Calculations on FeP (I4/mmm, no. 139) with PET-OMat-S (machine-learned potential) yield a Hill-averaged shear modulus GH of 37.05 GPa, a Young's modulus E in the Hill approximation of 104.8 GPa, a Poisson's ratio from the Hill-averaged bulk and shear moduli of 0.415, an aggregate compressional wave velocity VP of 6.572 km/s, a polycrystalline shear wave velocity of 2.505 km/s and a Debye temperature (elastic) of 367.4 K.